We ran r²SCAN-L on Ta2CN in Cmc2_1 and found that its density of states within about 0.4 eV of the Fermi energy is 0.526 states/eV per atom.
When IrTi2WO8 in Cmm2 is calculated with HSE06, the density of states within about 0.4 eV of the Fermi energy is 0.123 states/eV per atom.
When Mo2Ru3Ni in P-6m2 is calculated with r2SCAN (remark: doubtful), the elastic constant C44 is 101.4 GPa, the polycrystalline Poisson's ratio ν (Hill average) is 0.316, the polycrystalline P-wave velocity is 6.182 km s⁻¹, the shear sound speed (polycrystalline) is 3.209 km s⁻¹ and the Debye temperature (elastic) is 445.2 K.
When a (001)-oriented surface of In2Ti4C in I4_1/amd (6.4 Å thick film) is calculated with HSE12s (remark: doubtful: it includes the strain energy of another functional's geometry), the surface formation energy is 1.17 J/m2.
When an O_i^{×} center in Ga2VO4 in Imma (cell size N_atoms = 28) is calculated with PBEsol+DMFT, the maximum dynamically screened moment of a d shell in the paramagnetic state is 2.897 μ_B and the largest instantaneous d-shell magnetic moment is 2.987 μ_B.
When an As_O center (site 4 of 5) in Bi2Se3O10 in C2/c (substituted fraction x = 1/20) is calculated with TPSS, the cell spin magnetic moment is 1 μ_B and the highest spin moment of any atom is 0.385 μ_B.
We ran r²SCAN+D3(BJ) on Bi substituting for Se (next to 2 Ta and 1 W) in TaWS3Se in P1 (1 in 4) and found that its substitutional energy is 1.92 eV.
We ran PBEsol on Ir substituting for As in CaIn2As2O7 in R32 (1 in 6) (remark: doubtful) and found that its substitutional energy is 4.28 eV.
We ran HSE06 on a (0001)-oriented surface of Al3Ti4 in P6_3/m (11.2 Å thick film) and found that its workfunction is 4.28 eV.
When a Ni_Cu center in Cu2V3 in I4/mmm (substituted fraction x = 1/10) is calculated with BEEF-vdW, the density of states within about 0.4 eV of the Fermi energy is 0.857 states/eV per atom.
We ran HSE06 on a (110)-oriented surface of MnNb4Ta3 in P4/mmm (6.8 Å thick film) and found that its calculated bandgap is 0.00 eV.
When HfW2O8 in P-3m1 is calculated with r²SCAN+rVV10, the calculated lowest direct bandgap is 4.278 eV.